rubidium cadmium zinc selenide (Rb2CdZn2Se4) (space group C2/m, No. 12) by r2SCAN+rVV10 → DOS effective mass m_d* of the conduction band 0.21 m₀, CB effective density of states at 300 K 2.4e+18 cm^-3, CB1–CB2 separation 0.68 eV, effective hole mass 0.87 m₀, density of states effective mass of holes 3.2 m₀, effective density of states in the valence band at 300 K 1.4e+20 cm^-3
C11H10Cl2N2O4 (space group P-1, No. 2) by r2SCAN+rVV10 → DOS effective mass m_d* of the conduction band 7.8 m₀, CB effective density of states at 300 K 5.5e+20 cm^-3, CB1–CB2 separation 0.06 eV, effective hole mass 11 m₀, density of states effective mass of holes 11 m₀, effective density of states in the valence band at 300 K 9.1e+20 cm^-3
silver technetium bromide (AgTcBr5) (space group C2/c, No. 15) by r2SCAN+rVV10 → DOS effective mass m_d* of the conduction band 3.7 m₀, CB effective density of states at 300 K 1.8e+20 cm^-3, energy of the next same-spin conduction band above the lowest conduction band 0.28 eV, effective hole mass 2.3 m₀, density of states effective mass of holes 3.9 m₀, effective density of states in the valence band at 300 K 1.9e+20 cm^-3
thallium silver chromium chloride (TlAg2CrCl8) (space group P2/m, No. 10) by r2SCAN+U+rVV10 → DOS effective mass m_d* of the conduction band 0.62 m₀, CB effective density of states at 300 K 1.2e+19 cm^-3, energy of the next same-spin conduction band above the lowest conduction band 0.85 eV, effective hole mass 3.8 m₀, density of states effective mass of holes 7.1 m₀, effective density of states in the valence band at 300 K 4.8e+20 cm^-3
C12H8BrClN2O4 (space group P-1, No. 2) by r2SCAN+rVV10 → DOS effective mass m_d* of the conduction band 4.5 m₀, CB effective density of states at 300 K 2.4e+20 cm^-3, CB1–CB2 separation 0.10 eV, effective hole mass 6.9 m₀, density of states effective mass of holes 6.8 m₀, effective density of states in the valence band at 300 K 4.5e+20 cm^-3
C22H4F10N4O2 (space group P-1, No. 2) by r2SCAN+rVV10 → DOS effective mass m_d* of the conduction band 3.1 m₀, CB effective density of states at 300 K 1.4e+20 cm^-3, CB1–CB2 separation 0.60 eV, effective hole mass 1.7 m₀, density of states effective mass of holes 3.5 m₀, effective density of states in the valence band at 300 K 1.6e+20 cm^-3
CdMgSeS (space group R3m, No. 160) by r2SCAN+rVV10 → DOS effective mass m_d* of the conduction band 0.18 m₀, CB effective density of states at 300 K 1.9e+18 cm^-3, CB1–CB2 separation 1.91 eV, effective hole mass 0.85 m₀, density of states effective mass of holes 2.2 m₀, effective density of states in the valence band at 300 K 8e+19 cm^-3
lead bismuth oxide (Pb3Bi2O8) (space group C2/m, No. 12) by r²SCAN → DOS effective mass m_d* of the conduction band 1.1 m₀, CB effective density of states at 300 K 2.8e+19 cm^-3, CB1–CB2 separation 0.84 eV, effective hole mass 2.4 m₀, density of states effective mass of holes 5.3 m₀, effective density of states in the valence band at 300 K 3.1e+20 cm^-3
C15H15N5O4 (space group P-1, No. 2) by r2SCAN+rVV10 → DOS effective mass m_d* of the conduction band 11 m₀, CB effective density of states at 300 K 9.6e+20 cm^-3, CB1–CB2 separation 0.03 eV, effective hole mass 12 m₀, density of states effective mass of holes 8.5 m₀, effective density of states in the valence band at 300 K 6.2e+20 cm^-3
aluminum vanadium oxide (AlVO3) (space group P-1, No. 2) by r2SCAN+U → DOS effective mass m_d* of the conduction band 13 m₀, CB effective density of states at 300 K 1.1e+21 cm^-3, energy of the next same-spin conduction band above the lowest conduction band 0.37 eV, effective hole mass 8.4 m₀, density of states effective mass of holes 12 m₀, effective density of states in the valence band at 300 K 1.1e+21 cm^-3
C5H9N2O8Tm (space group C2221, No. 20) by r2SCAN+rVV10 → DOS effective mass m_d* of the conduction band 7.8 m₀, CB effective density of states at 300 K 5.5e+20 cm^-3, CB1–CB2 separation 0.01 eV, effective hole mass 5.5 m₀, density of states effective mass of holes 6.5 m₀, effective density of states in the valence band at 300 K 4.2e+20 cm^-3
rubidium potassium silver arsenide (Rb2KAg3As2) (space group R-3m, No. 166) by r2SCAN+rVV10 → DOS effective mass m_d* of the conduction band 0.49 m₀, CB effective density of states at 300 K 8.5e+18 cm^-3, CB1–CB2 separation 0.77 eV, effective hole mass 1.3 m₀, density of states effective mass of holes 3.5 m₀, effective density of states in the valence band at 300 K 1.6e+20 cm^-3
C5H6N2O2S (space group P-1, No. 2) by r2SCAN+rVV10 → DOS effective mass m_d* of the conduction band 4.6 m₀, CB effective density of states at 300 K 2.5e+20 cm^-3, CB1–CB2 separation 0.07 eV, effective hole mass 3.2 m₀, density of states effective mass of holes 5.4 m₀, effective density of states in the valence band at 300 K 3.1e+20 cm^-3
barium molybdenum oxide (Ba2MoO5) (space group P1, No. 1) by r²SCAN → DOS effective mass m_d* of the conduction band 7.1 m₀, CB effective density of states at 300 K 4.7e+20 cm^-3, CB1–CB2 separation 0.00 eV, effective hole mass 7.7 m₀, density of states effective mass of holes 15 m₀, effective density of states in the valence band at 300 K 1.5e+21 cm^-3
potassium silver fluoride (KAgF3) (space group Pnma, No. 62) by r²SCAN → DOS effective mass m_d* of the conduction band 5.2 m₀, CB effective density of states at 300 K 3e+20 cm^-3, energy of the next same-spin conduction band above the lowest conduction band 0.00 eV, effective hole mass 1.4 m₀, density of states effective mass of holes 2.5 m₀, effective density of states in the valence band at 300 K 9.8e+19 cm^-3
MgMn5O7F (space group R3m) by r2SCAN+U → DOS effective mass m_d* of the conduction band 6.7 m₀, CB effective density of states at 300 K 4.4e+20 cm^-3, energy of the next same-spin conduction band above the lowest conduction band 0.23 eV, density of states effective mass of holes 28 m₀, effective density of states in the valence band at 300 K 3.7e+21 cm^-3, valence-band separation E_v1 − E_v2 within the VBM spin channel 0.00 eV